Simulation summary

| crystal | symmetry | system | method | remark | isotropic ²⁹Si hyperfine parameter A_iso [MHz] | axial component b of the ²⁹Si hyperfine tensor (A∥ = a + 2b) [MHz] |
|---|---|---|---|---|---|---|
| 4H-SiC | P6_3mc, No. 186 | hydrogen in an interstitial position adjacent to vanadium on the silicon site, 4H polytype, charge -2, spin 1, on the quasi-cubic site of Si, about Cs symmetry, nucleus: Si with 4 C at 1.82 to 1.90 Å, 3.11 Å from the atom with the most spin, mean of 2 alike | PBEsol on HSE06 geometries | the isotropic part lacks core polarization | -23.9 | -0.95 |
| Si | - | nickel–zinc defect pair (Ni_i–Zn_Si), charge 0, spin 1, about C3v symmetry, nucleus: Si with 4 Si at 2.34 to 2.37 Å and 1 Ni at 2.59 Å, 2.59 Å from the atom with the most spin, mean of 3 alike | r2SCAN on HSE06 geometries | the ground state is unsure; the isotropic part lacks core polarization | 3.29 | 0.69 |